Computed values

a 5-atom Ru cluster on bare GaN(10-10), lowest form found, unreacted with the surface by GGA-PBEsol (remark: the same calculation in r2SCAN+rVV10 missed its lab check; the intact adatom is only metastable; a larger cell may hold a lower, longer shape) -> binding energy per atom against isolated adatoms (positive if bound) 1.85 eV, energy to detach one atom as an isolated adatom 2.65 eV
initially clean Si(111)-(2×2) adatom–rest-atom surface after adsorption of 11.7 Br atoms per nm², removal of one surface atom as SiBr2(g), 1.53 nm² surface cell by r²SCAN+rVV10 (remark: not checked against measurements; a rebuilt layer, which a real surface needn't reach; an upper bound; this coverage is unstable against its neighbours, or a lower structure was missed) -> removal energy (at the easiest site found, with any ligands taken from the surface) 1.06 eV
OH-terminated amorphous SiO2 (4.1 OH nm⁻²), band of the Si-O stretch of O bonded to Ru and Si (mixed with the Si-O stretch of OH bonded to Si; one mode per cell) at the reacting site before the step O-H* + O-Ru(EtCp)* → (O)2Ru* + EtCpH (earlier: Ru(EtCp)(dmpd) binds at O-H and loses dmpd as Hdmpd; dmpd = 2,4-dimethylpentadienyl), cell area 1.5 nm² by rev-vdW-DF2 (remark: not checked against measurements; one small patch, and a learned potential made the glass) -> infrared intensity (per cell, field normal to the surface) 7.1 km/mol
amorphous-phase GeS2, reaction Ge-S + NH3 → Ge-NH2 + H-S of one molecule with one Ge-S bond, representative scissile bond of 2.22 Å, attacked Ge center 4-fold coordinated by S, departing S 2-fold by Ge with a bond angle of 100° by r²SCAN+rVV10 (remark: not checked against measurements; a learned potential made the glass; other bonds change too) -> energy of the molecule beside the bond before it reacts (relative to the free gas and the empty glass) -0.11 eV
the reaction Al(C2H5)2(Cp)* → Al(C2H5)(Cp)* + C2H5* on Al/Ir-terminated IrAl(110) by optB88-vdW//rev-vdW-DF2 (remark: the same calculation in rev-vdW-DF2 missed its lab check; an adsorbate's ring lies on the surface, and has nearly left its metal) -> activation barrier from the adsorbed reactant 0.55 eV
a-InZnO (In:Zn = 2:1), O atom (neighbours In at 2.10 Å (which has 4 O), In at 2.11 Å (5 O), In at 2.17 Å (5 O); 1.89 Å from the defect) at an O vacancy (charge +2; the missing O was bonded to 2 In and 1 Zn; nearest metals In at 2.4 Å, Zn at 2.6 Å, In at 2.8 Å, In at 3.0 Å and In at 3.1 Å) by r²SCAN ΔSCF (remark: not checked against measurements; a learned potential made the glass; without the cell's charged background, about 0.2 eV higher per unit of positive charge) -> core-level O 1s binding-energy shift (relative to its element's mean in the defect-free film) 0.43 eV
amorphous In-Ga oxide (In:Ga = 1:1), In atom (with a share of the trapped electrons; neighbours O at 2.04, 2.17, 2.22 and 2.44 Å; nearest metal Ga at 2.79 Å; 1.78 Å from the defect) at an O vacancy with one H 4.3 Å away (charge -1; as H on metal; the missing O was bonded to 1 In and 2 Ga; the metals nearest to the vacant site are Ga at 1.6 Å, Ga at 1.7 Å, In at 1.8 Å, Ga at 2.7 Å and Ga at 4.2 Å) by LAK ΔSCF on r²SCAN geometries (remark: not checked against measurements; a learned potential made the glass; metals trap two of the electrons, and in HSE06 such forms are almost never as stable as charge +1; without the cell's charged background, about 0.2 eV higher per unit of positive charge) -> core-level In 3d binding-energy shift (relative to its element's mean in the defect-free film) -0.52 eV
β-Si3N4(0001) with 6.0 Cl and 6.0 NH per nm² and adsorbed HBr, intact molecule, surface coverage 0.67 nm^-2 by ωB97M-V//r²SCAN+rVV10 (remark: not checked against measurements) -> adsorption energy (negative if bound) -0.17 eV
cleavage of SiH(NH2)2-H at its Si-H bond by the HF2⁻ anion in water, a cluster model of hydrogen-rich nitride or polysilazane, 3 additional explicit water molecules, 1 M etchant, associative mechanism, second alternative to the lowest pathway found by r²SCAN-D4/SMD//B3LYP-D4 (remark: this method missed its lab check) -> Gibbs energy barrier at 25 °C (largest rise from the reactants or any minimum reached first) 93.3 kJ/mol
β-Ga2O3 (space group C2/m), S on O's site next to interstitial H, on the O site with 3 Ga neighbours at a mean 1.91 Å, net spin 0 μB at charge +3 and 1 μB at charge +2 by HISS (remark: a lower electronic state was found; one charge is never the lowest (negative U); the pair isn't bound at some charges; one vibration describes it poorly; the host also self-traps holes; such barriers missed their lab check, and real ones can be far lower) -> classical capture barrier from the configuration-coordinate curves (hole capture at charge +2) 0.28 eV
a-GaZnO (Ga:Zn = 1:5), Zn atom (neighbours O at 1.91, 1.99 and 2.05 Å; H at 1.69 Å; nearest metal Ga at 2.89 Å; 1.69 Å from the defect) at an O vacancy holding one H (charge -1; as H on metal; the missing O was bonded to 1 Ga and 3 Zn; nearest metals Ga at 1.6 Å, Zn at 1.7 Å, Zn at 2.1 Å, Zn at 2.2 Å and Zn at 3.0 Å) by LAK on r²SCAN geometries (remark: such values missed their lab check; a learned potential made the glass; it may ionize in a larger cell; metals trap two of the electrons, and in HSE06 such forms are almost never as stable as charge +1) -> quadrupole coupling C_Q of ⁶⁷Zn -16.6 MHz, field-gradient asymmetry η 0.82
tetragonal TiAl3 (space group I4/mmm, no. 139), Be solute, chemical-potential range limited by precipitation of the pure elements or by vacancies forming spontaneously, without other compounds as competing phases by RPBE on r²SCAN geometries (remark: the same calculation in r2SCAN missed its lab check; this route is in doubt) -> equilibrium activation energy of diffusion by Al vacancies, from its most stable site (Ti-rich) 2.78 eV, equilibrium activation energy of diffusion by Al vacancies, from its most stable site (Al-rich) 3.29 eV
amorphous Ga-Zn oxide (Ga:Zn = 1:1), O atom (bonded to 1 Ga and 3 Zn; 3.89 Å from the defect) at interstitial H (charge +1; as a hydroxyl; nearest metals Zn at 2.2 Å, Ga at 2.3 Å, Zn at 2.4 Å, Zn at 2.6 Å and Ga at 2.6 Å) by LAK on r²SCAN geometries (remark: such values missed their lab check; a learned potential made the glass) -> quadrupole coupling C_Q of ¹⁷O 2.85 MHz
gaseous NbF4(OiPr)⁻, doublet, anion of: tetrafluoro(isopropoxo)niobium by ωB97X-D3(BJ) -> shortest Nb-F distance (center to ligand) 1.909 Å, longest Nb-F distance (center to ligand) 2.004 Å, Nb-O distance 1.939 Å, smallest F-Nb-F angle 89 degrees, largest F-Nb-F angle 177 degrees, smallest F-Nb-O angle 89 degrees
O(2×2)/Ru(0001) surface with hcp-site O at 1/4 ML coverage, N atom (in C8H20N2Si; bonded to H, C and Si, and to Ru of the surface) of reacted SiH2(NHtBu)2 (split into C8H20N2Si (on O and Ru) and 2 × H (on Ru)), surface coverage 0.57 nm⁻² by r²SCAN+rVV10 (remark: other products may be lower) -> bond length N-H 1.02 Å, bond length N-C 1.52 Å, bond length N-Si 1.81 Å, bond length N-Ru (to the surface) 2.28 Å, height above the adsorbate-free surface's top heavy atom 1.1 Å
gas-phase dissociative ionization e⁻ + Co(CO)2(NO)(NMe3) → Co(CO)2(NMe3)⁺ + NO + 2 e⁻ by PBE0-D3(BJ)//ωB97X-D3(BJ) (remark: not checked against measurements) -> thermochemical threshold energy at 0 K 7.72 eV
threefold-coordinated Si atom with one dangling bond and three O neighbours, near the interface between SiO2 and Si0.5Ge0.5(001) strained to the Si lattice, 3.6 Å into the amorphous SiO2 from interface 2, total charge 0, reaction: Si-F + H2O → Si-OH + HF by r2SCAN meta-GGA (remark: one path at one site in one model; the products have a lower arrangement; only H's modes are counted; not checked against measurements) -> zero-point correction to the forward barrier (with hydrogen) -0.143 eV, zero-point correction to the forward barrier (with deuterium) -0.101 eV, zero-point correction to the reverse barrier (with hydrogen) -0.110 eV, zero-point correction to the reverse barrier (with deuterium) -0.078 eV, zero-point correction to the reaction energy (with hydrogen) -0.033 eV, zero-point correction to the reaction energy (with deuterium) -0.024 eV
pristine Ta-terminated θ-TaN (0001) surface, ordered monolayer of the phosphonic acid C4H11O3P (R-PO(OH)2 → RPO3H* + ½ H2, R = butyl), surface density 4.48 molecules per nm², 1 in each cell by rev-vdW-DF2 (remark: not checked against measurements; the uncoated surface has a lower, rebuilt form) -> reaction energy per molecule (from the uncoated surface and the gas, negative if favourable) -3.37 eV, reaction energy per area (from the uncoated surface and the gas, negative if favourable) -15.1 eV/nm²
clean (110) surface of molybdenum, band of the N-H stretch of NH bonded to two Mo and N (one mode per cell) at the reacting site after the step N2H4 → NHNH2* + H* (N2H4 dissociates at a bond to H), cell area 1.1 nm² by rev-vdW-DF2 (remark: not checked against measurements; the product may have lower forms) -> infrared intensity (per cell, field normal to the surface) 1.0 km/mol
bare Ir(111), ordered monolayer of the thiol C11H24S (R-SH → RS* + ½ H2, R = undecyl), 5.24 molecules per nm², 1 per cell by rev-vdW-DF2 (remark: this kind of calculation missed its lab check; such changes were mostly too negative) -> change in work function on coating -2.38 eV
gaseous Ge(OH)3, name: trihydroxogermanium by binary-encounter-Bethe (BEB) theory on G0W0 levels//ωB97X-D3(BJ) (remark: not checked against measurements) -> electron energy at the peak of the ionization cross section 86 eV
4H-SiC (space group P63mc, no. 186), Si-site Pt, 4H host, spin-1 center with charge 0 at the hexagonal silicon site, roughly Cs symmetric by HSE06 hybrid DFT (remark: the ground state is unsure) -> net spin on all the C atoms 1.07 electrons, net spin on all the Pt atoms 0.66 electrons, net spin on all the Si atoms 0.27 electrons
diamond (C), Co at a substitutional site, charge 0, spin 1/2, about C2v symmetry, nucleus: C with 4 C at 1.52 to 1.55 Å, 3.91 Å from the atom with the most spin, mean of 2 alike by r²SCAN on HSE06 geometries (remark: in a test radical the isotropic part was over 25% off the all-electron value) -> isotropic ¹³C hyperfine coupling a 27.7 MHz, axial ¹³C hyperfine coupling b (A∥ = a + 2b) 3.17 MHz
OH-terminated amorphous InGaZnO4 (6.9 OH nm⁻²), band of the O-H stretch of hydrogen-bonded OH bonded to Si (one mode per cell) at the reacting site after the step O-SiH3* + H2O → O-SiH2(OH)* + H2 (earlier: SiH3(NiPr2) binds at O-H and loses NiPr2 as HNiPr2), cell area 1.2 nm² by rev-vdW-DF2 (remark: such values missed their lab check in r2SCAN+rVV10; one small patch, and a learned potential made the glass; the product may have lower forms) -> harmonic wavenumber 2951 cm-1